Sr3ZnPtO6 [R-3c], at 300 K; DFT (r2SCAN); a-axis lattice thermal conductivity: 1.9 W/(m K); LTC along the b-axis: 1.9 W/(m K); κ<sub>L</sub> along c: 3.1 W/(m K)
Fe<sub>5</sub>Si<sub>3</sub>O<sub>12</sub> [Cc, monoclinic]; r2SCAN+U and HSE06; highest longitudinal piezoelectric constant e: 0.31 C m⁻²; effective d<sub>33</sub> along the optimum direction: 1.4 pC/N; highest shear-mode piezoelectric charge coefficient: 1.3 pC/N; abs(d<sub>h</sub>): 0.9 pC/N; largest longitudinal piezoelectric voltage constant: 8.5 mV m/N; max. thickness-mode k²: 0.2 %
SrGa2As2 [P2/m], electrons; r2SCAN + SOC (remark: The undoped crystal's own electrons and holes change the coefficient by 10 μV/K or more up to 10¹⁸ per cm³ at 900 K, and the second set's often at heavier doping and lower temperature too. Those values hang on the gap, and on giving electrons and holes the same relaxation time. r2SCAN usually makes a gap too narrow. HSE06 gives these bands a gap of 0.83 eV); maximum S²σ/τ at room temperature for abs(S) ≥ 100 μV/K: 1.8 ×10¹⁰ W/(m K² s)
CoAsS [P213], at 600 K; DFT (r2SCAN); median MFP of heat-carrying phonons: 42 nm; v<sub>median</sub> of heat-carrying phonons: 3.7 km s⁻¹; median τ<sub>ph</sub> (heat carriers): 11 ps
C<sub>24</sub>H<sub>20</sub>BCs [I-42m, tetragonal]; r2SCAN+rVV10 and r2SCAN; strongest IR peak position: 756 cm^-1; maximum IR mode intensity: 280 km/mol; total infrared absorption intensity: 1818 km/mol; maximum polar-mode LO frequency ω<sub>LO</sub>: 3163 cm^-1
Ba(OH)Br·2H<sub>2</sub>O [P4/nmm, tetragonal]; r2SCAN+rVV10; minimum O–H interatomic distance: 0.96 Å; minimum Ba–O interatomic distance: 2.78 Å; minimum Ba–Br interatomic distance: 3.37 Å
rhombohedral Ca<sub>3</sub>SiO<sub>5</sub> [R3m, rhombohedral], electrons; HSE06 + SOC; S at carrier concentration 1e+18 cm⁻³ and T = 300 K: -398 μV K⁻¹; S at carrier concentration 1e+19 cm⁻³ and T = 300 K: -208 μV K⁻¹; S at carrier concentration 1e+20 cm⁻³ and T = 300 K: -66 μV K⁻¹
RbAuF6 [R-3], electrons; r2SCAN + SOC (remark: The electrons are so heavy that they may hop rather than move in bands, which the calculation assumes); S at carrier concentration 1e+18 cm⁻³ and T = 600 K: -875 μV K⁻¹; S at carrier concentration 1e+19 cm⁻³ and T = 600 K: -676 μV K⁻¹; S at carrier concentration 1e+20 cm⁻³ and T = 600 K: -478 μV K⁻¹; S at carrier concentration 1e+21 cm⁻³ and T = 600 K: -278 μV K⁻¹
Ca2NbN3 [Cmc21], at 600 K; DFT (r2SCAN); phonon frequency below which 50% of the heat is carried for a grain size of 100 nm: 100 cm^-1; phonon frequency below which 90% of the heat is carried for a grain size of 100 nm: 232 cm^-1
MgBa<sub>4</sub>Si<sub>2</sub>N<sub>6</sub> [Fddd, orthorhombic], temp. 300 K; DFT (r2SCAN); a-axis lattice thermal conductivity: 5.3 W/(m K); LTC along the b-axis: 1.4 W/(m K); κ<sub>L</sub> along c: 2.0 W/(m K)
Si<sub>7</sub>C [P-43m, cubic], temp. 600 K; DFT (r2SCAN); third- to second-order force ratio F<sub>3</sub>/F<sub>2</sub> in percent at classical thermal displacements: 20; four-phonon scattering as a percentage of all scattering of heat-carrying phonons: 10; coherences' conductivity κ<sub>C</sub> as a percentage of total lattice thermal conductivity: 1
AgAsSe3F6 [C2/m]; r2SCAN + SOC; intrinsic carrier conc. (T = 900 K): 4.3e+15 cm⁻³